Within r2SCAN, an O atom (bonded to 1 In, 1 Ga and 1 Zn; 3.14 Å from the defect) at an O vacancy holding one H (charge -1; as H on metal; the missing O was bonded to 2 In, 1 Ga and 1 Zn; nearest metals Zn at 1.9 Å, Ga at 2.0 Å, In at 2.6 Å, In at 2.8 Å and Ga at 3.2 Å) in amorphous InGaZnO4 of low density (5.53 g/cm³) (remark: such values missed their lab check; a learned potential made the glass; metals trap two of the electrons, and in HSE06 such forms are almost never as stable as charge +1) is found to have an electric quadrupole coupling constant C_Q of the O-17 nucleus of 5.67 MHz and an electric field gradient asymmetry parameter of 0.17.